crystal; case; method; remark; E_ads − E_ads(clean surface), positive if weaker [eV]
Rh(CH2CHCH2)(CO)2 adsorbate on the RhAl(110) slab with mixed Al–Rh termination and a pre-existing Al adlayer of 15.8 atoms/nm²; simulation cell of 1.01 nm² in the surface plane; RPBE//rev-vdW-DF2; "the same calculation in rev-vdW-DF2 missed its lab check on clean surfaces; the surface itself rearranges; it binds differently on the clean surface"; 0.99
BH2 adsorbate on Rh(111) with a preadsorbed Me-amd density of 2.5 nm⁻²; 1.57 nm² cell, Me-amd: N,N'-dimethylacetamidinate; r2SCAN+rVV10//rev-vdW-DF2; "the same calculation in rev-vdW-DF2 missed its lab check on clean surfaces; the slab's lower magnetic state isn't used; the clean surface's cell may differ in width"; 0.02
CH3CH2OH adsorbed on the (0001) surface of ruthenium precovered with 1.3 dmpd per nm²; 1.59 nm² cell, dmpd: 2,4-dimethylpentadienyl; optB88-vdW//rev-vdW-DF2; "the same calculation in rev-vdW-DF2 missed its lab check on clean surfaces; the clean surface's cell may differ in width"; 0.13
MoO2(acac)2 adsorbed on Mo(110) precovered with 5.7 CH3 per nm²; 1.75 nm² cell, acac: acetylacetonate; r2SCAN+rVV10//rev-vdW-DF2; "the same calculation in rev-vdW-DF2 missed its lab check on clean surfaces; an adsorbed state may be short-lived"; 2.33
N2H4 adsorbed on Ir(211) precovered with 1.6 (Cp) per nm²; 1.82 nm² cell; r2SCAN+rVV10//rev-vdW-DF2; "the same calculation in rev-vdW-DF2 missed its lab check on clean surfaces; the clean surface's cell may differ in width"; 0.47
MoCl5 adsorbed on Si-terminated Mo3Si(110) precovered with 5.9 CH3 per nm²; 1.35 nm² cell; r2SCAN+rVV10//rev-vdW-DF2; "the same calculation in rev-vdW-DF2 missed its lab check on clean surfaces; the layer rearranges into a higher form than its reference, and a lower one may exist; it may split as it lands"; 1.19
AlCl3 on Al/Ni-terminated NiAl(110) + 1.2 iPr-dad/nm² precoverage; 1.64 nm² cell, iPr-dad: 1,4-diisopropyl-1,4-diazabutadiene; r2SCAN+rVV10//rev-vdW-DF2; "the same calculation in rev-vdW-DF2 missed its lab check on clean surfaces; the clean surface's cell may differ in width"; -0.41
SiH3CH3 adsorbed on Si-terminated C54-TiSi2(111) precovered with 8.8 Si per nm²; 1.36 nm² cell; rev-vdW-DF2; "this method missed its lab check on clean surfaces; it binds differently on the clean surface"; 0.13
MoO2Cl2 adsorbed on Si-terminated tetragonal MoSi2(112) precovered with 6.5 CH3 per nm²; simulation cell of 1.24 nm² in the surface plane; rev-vdW-DF2; "this method missed its lab check on clean surfaces; the surface itself rearranges; the layer rearranges into a higher form than its reference, and a lower one may exist; it may split as it lands; an adsorbed state may be short-lived; the layer has a lower arrangement that the search missed; may include a further rebuilding of the surface"; 0.46
AlH3(N(CH3)3) adsorbed on Al/Sc-terminated Al3Sc(111) precovered with 2.5 (MeCp) per nm²; 2.03 nm² cell; optB88-vdW//rev-vdW-DF2; "the same calculation in rev-vdW-DF2 missed its lab check on clean surfaces; the surface itself rearranges; the layer rearranges into a higher form than its reference, and a lower one may exist; it may split as it lands; an adsorbed state may be short-lived; may include a further rebuilding of the surface; the clean surface's cell may differ in width; it binds differently on the clean surface"; 0.51
Co(CO)2 adsorbed on the mixed aluminum/cobalt-terminated (110) face of CoAl already covered with 6.6 Al(CH3) species per square nanometer; simulation cell of 0.91 nm² in the surface plane; optB88-vdW//rev-vdW-DF2; "the same calculation in rev-vdW-DF2 missed its lab check on clean surfaces; the layer rearranges into a higher form than its reference, and a lower one may exist; an adsorbed state may be short-lived; a ligand is bound by another atom than usual"; 0.22
SiH3CH3 on Ni/Si-terminated NiSi(111) + 0.6 iPr-dad/nm² precoverage; 1.54 nm² cell, iPr-dad: 1,4-diisopropyl-1,4-diazabutadiene; rev-vdW-DF2; "this method missed its lab check on clean surfaces; an adsorbed state may be short-lived; the clean surface's cell may differ in width"; -0.01
CH2CCH2/SiCl-covered δ-Ni2Si(100) (b < a < c, Ni-terminated, 8.6 SiCl/nm²); simulation cell of 1.05 nm² in the surface plane; rev-vdW-DF2; "this method missed its lab check on clean surfaces; the layer has a lower arrangement that the search missed; it binds differently on the clean surface"; 1.52
SiH3 on the Si-terminated CoSi2(111) surface bearing 1.3 N,N′-diisopropylacetamidinate ligands per nm²; 1.49 nm² cell, iPr-amd: N,N'-diisopropylacetamidinate; optB88-vdW//rev-vdW-DF2; "the same calculation in rev-vdW-DF2 missed its lab check on clean surfaces; the clean surface's cell may differ in width"; 0.18
SiHCl2 on Si-terminated TaSi2(10-12) with 7.9 Br atoms per nm² preadsorbed; simulation cell of 1.53 nm² in the surface plane; optB88-vdW//rev-vdW-DF2; "the same calculation in rev-vdW-DF2 missed its lab check on clean surfaces; the surface itself rearranges; the layer rearranges into a higher form than its reference, and a lower one may exist; an adsorbed state may be short-lived; the layer has a lower arrangement that the search missed; may include a further rebuilding of the surface"; 1.17
Si3H8 adsorbed on the mixed cobalt/silicon-terminated (100) face of CoSi already covered with 3.4 CH2CHCH2 species per square nanometer; simulation cell of 1.17 nm² in the surface plane; RPBE//rev-vdW-DF2; "the same calculation in rev-vdW-DF2 missed its lab check on clean surfaces; the layer rearranges into a higher form than its reference, and a lower one may exist; it may split as it lands; an adsorbate has partly split; an adsorbed state may be short-lived"; 2.45
IrCl(CO)3 adsorbate on the Si-terminated (011) surface of IrSi (axis setting b < a < c) precovered with 7.6 I atoms per nm²; simulation cell of 1.57 nm² in the surface plane; optB88-vdW//rev-vdW-DF2; "the same calculation in rev-vdW-DF2 missed its lab check on clean surfaces; an adsorbed state may be short-lived; it may split as it lands; it binds differently on the clean surface"; 2.13